First-principles data

compound; symmetry; case; method; result
orthorhombic C8H10; Pbca, orthorhombic; (100)-plane biaxial strain: -4.5%, cell clamped out of plane; r²SCAN+D3(BJ); "elastic strain energy 3.242 meV/atom; avg. in-plane stress (+ = tension) -1.481 GPa"
monoclinic Ta5Sb; P2/m, monoclinic; -; AM05; theoretical bandgap 0.00 eV
monoclinic C6H18Cl2N2Pd; C2/m, monoclinic; -; rVV10; theoretical smallest valence-to-conduction band gap at the same k-point 1.997 eV
tetragonal RuAu6Al; P4/mmm, tetragonal; -; PBEsol; magnetic moment 0.00 μB per atom